First-principles data

| Formula | Space group | Theory | Remark | Magnetic moment [μB per atom] |
|---|---|---|---|---|
| GeTeS | P-3m1 | r2SCAN+rVV10 | - | 0.00 |
| orthorhombic potassium manganate | #62 | r2SCAN+U | the magnetic order is undecided | 0.14 |